CsLi6Ti12B32 (P6/mmm) by r2SCAN meta-GGA → magnetization M 0.00 μB per atom
cadmium silicon diarsenide (Pna2_1) by r2SCAN meta-GGA → volume 24.0 Å³/atom
Ge4TeSe3 (Pmn21), (210) surface by r2SCAN+rVV10 → surface energy σ 0.33 J/m^2
caesium tungstate(011) (Pnma) by r2SCAN+rVV10 → surface energy σ 0.36 J/m^2
RbGaGe4Se10 (P-1) by r2SCAN+rVV10 → rigidity modulus 6 GPa, Young's modulus 16 GPa
HgAl9 (P4/nmm), without spin polarization by r2SCAN meta-GGA → volume 17.0 Å³/atom
Na2Mo4O13 (P-1) by r2SCAN meta-GGA → bulk modulus 51 GPa
Lu6PtCl10 (P-1) by HSE06 hybrid DFT → calculated Eg 1.40 eV
Hg3V2O6(10-1) (P-1) by r2SCAN+rVV10 → surface energy σ 0.63 J/m^2
BeHfN2 (P3m1) by DFT (PBEsol) → volume 10.2 Å³/atom
AcCdAsSe (Pmmn) by r2SCAN+rVV10 → calculated Eg 0.52 eV
BaCaMgWO6 (P1) by r2SCAN meta-GGA → bulk modulus 140 GPa
KYGeS3 (Pnma) by r2SCAN+rVV10 → density 3.26 g/cm3, signed distance to the hull of all other phases (positive above) 60 meV/atom, cohesive energy 4.63 eV atom⁻¹
Li8Zn2As2Se3 (R-3m) by r2SCAN+rVV10 → magnetization M 0.00 μB per atom
Mg6Cu7 (R-3m) by r2SCAN meta-GGA → bulk modulus 84 GPa
Ba2BiSbO6 (R-3) by HSE06 hybrid DFT → calculated Eg^dir 3.98 eV, calculated band gap with SOC 2.58 eV